DFT results

crystal & system & method & remark & result \\
\hline
hydroxylated rutile SnO2(110), with 4.7 terminal OH and 4.7 bridging OH per nm² & reaction O-H* + Sn(dmamp)2 → O-Sn(dmamp)* + Hdmamp (first ligand exchange; dmamp = 1-dimethylamino-2-methyl-2-propoxo), 1.29 nm² cell & r²SCAN+rVV10 & sensitive to the slab's thickness & zero-point correction to the adsorption energy before reaction 0.02 eV; zero-point correction to the reaction energy (from the separated reactants to the separated products) 0.01 eV \\
hydroxylated monoclinic HfO2(-111), with 2.3 terminal OH and 2.3 bridging OH per nm² & reaction O-H* + Cu(hfac)2 → O-Cu(hfac)* + Hhfac (first ligand exchange), 1.31 nm² cell & r²SCAN+rVV10 & a bond of the adsorbed molecule has already changed & zero-point correction to the adsorption energy before reaction -0.01 eV \\
otherwise clean AlAs(110) surface & reaction H2(g) + Cl* → H* + HCl(g) (exchange with a surface group; the molecule's H atom bonds to the surface group's Cl atom, and the rest of the molecule stays on the surface) at a surface Al atom, a neighbouring As bears H, 1.36 nm² cell & r²SCAN+rVV10 & - & zero-point correction to the adsorption energy before reaction 0.08 eV; zero-point correction to the reaction energy (from the separated reactants to the separated products) 0.05 eV \\
α-cristobalite SiO2(101) with 4.9 single silanols per nm² & reaction In-O-H* + TiCl4 → In-O-TiCl3* + HCl (next cycle's ligand exchange; following O-H* + InMe3 → O-InMe2* + CH4 and then O-InMe2* + H2O → O-InMe(OH)* + CH4 and then O-InMe(OH)* + H2O → O-In(OH)2* + CH4; the grafted In is bonded to one O and one OH of the surface), 1.63 nm² cell & r²SCAN+rVV10 & the starting surface has a lower form & zero-point correction to the adsorption energy before reaction 0.05 eV \\
(10$\bar{1}$0) face of AlN with all outermost Al singly NH$_2$-terminated and all outermost N singly H-terminated & reaction N-H* + Ti(OiPr)4 → N-Ti(OiPr)3* + iPrOH (first ligand exchange), 0.93 nm² cell & r²SCAN+rVV10 & - & zero-point correction to the adsorption energy before reaction 0.01 eV; zero-point correction to the reaction energy (from the separated reactants to the separated products) 0.02 eV \\
bare MgO(100) surface & reaction ZnEt2 → ZnEt* + Et* (dissociative adsorption), 1.41 nm² cell & r²SCAN+rVV10 & - & zero-point correction to the adsorption energy before reaction -0.01 eV \\
bare (110) surface of GaAs & etch step *GaBr + Br2(g) → *GaBr-Br + Br (on 1 As), where Br is shared with Ga (Br2 splitting its Br-Br bond; once the site has reacted with 1 Br2), 1.35 nm² cell & r²SCAN+rVV10 & - & zero-point correction to the adsorption energy before reaction 0.01 eV; zero-point correction to the reaction energy (from the separated reactants to the product) 0.01 eV \\
bare Cu(111) & reaction MoF6 → MoF5* + F* (dissociative adsorption), 0.88 nm² cell & r²SCAN+rVV10 & - & zero-point correction to the adsorption energy before reaction -0.03 eV \\
bare rutile TiO2(110) & ligand transfer O* + SF4 → O-SF3* + F*, which hands F to a top Ti atom (originally bonded to 5 O), 1.15 nm² cell & r²SCAN+rVV10 & sensitive to the slab's thickness & zero-point correction to the adsorption energy before reaction 0.03 eV; zero-point correction to the reaction energy (from the separated reactants to the product) 0.01 eV \\
hydroxylated α-Al$_2$O$_3$ substrate, (0001) face, bridging OH site density 15.3 nm⁻² & reaction O-AlEt2* + O3 → O-AlEt(OOOEt)* (oxidant's insertion; following O-H* + AlEt3 → O-AlEt2* + C2H6; the grafted Al is bonded to one O and one OH of the surface), 1.37 nm² cell & r²SCAN+rVV10 & an electron probably moves on adsorption; the surface has already gained unpaired spins & zero-point correction to the adsorption energy before reaction 0.00 eV \\
wurtzite ZnO(10$\bar{1}$0) with a hydroxylated surface: terminal OH 3.0 nm⁻², bridging OH 3.0 nm⁻², H$_2$O 3.0 nm⁻² & reaction O-H* + Ti(OiPr)4 → O-Ti(OiPr)3* + iPrOH (first ligand exchange), 1.34 nm² cell & r²SCAN+rVV10 & - & zero-point correction to the adsorption energy before reaction 0.01 eV; zero-point correction to the reaction energy (from the separated reactants to the separated products) 0.00 eV \\
amorphous Si3N4 with 4.3 F and 4.3 NH per nm² & etch step (*N)SiF3 + ClF3(g) → *N(ClF2) + SiF4(g) (ClF3 breaking the last Si-N back bond; once the site has reacted with 2 HF), at the Si that starts bonded to F at 1.57, F at 1.58, F at 1.58 and N at 1.67 Å, whose 1.67 Å bond breaks, 1.16 nm² cell & r²SCAN+rVV10 & one patch of a glass that a learned potential made; one site of one small amorphous model; the surface is metastable, as it has a lower form & zero-point correction to the adsorption energy before reaction 0.02 eV \\